NaLiZnO$_{2}$ (P3m1), -2.4% [0001] uniaxial strain; r2SCAN; atomic volume 10.6 A^3/atom